First-principles data

r2SCAN+rVV10 predicts that Tl2SnTe5 (#140) has an average net Bader charge per Tl atom of 0.50 e, an average net Bader charge per Sn atom of 0.77 e and an average net Bader charge per Te atom of -0.35 e.
r²SCAN gives Tl2Cu2HfS4 (#12) a VB1–VB2 splitting of 0.28 eV.
r²SCAN predicts that CaPdGeO5 (#15) has a n(O 2p) per atom summed over filled states of 5.0 and a normalized first moment of the occupied O 2p projected density of states about the VBM of -3.73 eV.
r²SCAN predicts that La4Pd12Al (#229) has an avg. Bader vol. (La) of 19.0 Å^3, an avg. Bader vol. (Pd) of 19.6 Å^3 and an avg. Bader vol. (Al) of 6.9 Å^3.
r²SCAN gives Y4Rh2CuGa (#123) an energy width ΔE of the hyperbolic window of 0.00 eV and a mean interband ε″ (800–2500 nm) of 25.
r2SCAN+rVV10 gives MgH2P2O6·4H2O (#2) an effective mass of electrons at an angle of 12° to the normal of the ab plane of 0.70 m_e, an electron effective mass at 24° from the a axis of 0.91 m_e and an effective mass of electrons at an angle of 13° to [110] of 1.7 m_e.
r2SCAN+rVV10 predicts that MgInSnBi (#99) has a DOS(E_F) (with SOC) of 0.39 per eV per atom.
r²SCAN gives LiLaMg2Ge2 (#164) a plasma frequency of 1.13 eV, an rms band velocity at the Fermi level of 4.12 ×10⁵ m/s, a λ × ρ_0 of 164 ×10⁻¹⁶ Ω m², a minimum plasma frequency of 1.00 eV, a largest intraband plasma frequency of 1.36 eV and a ρ_0λ along the best axis of 120 ×10⁻¹⁶ Ω m².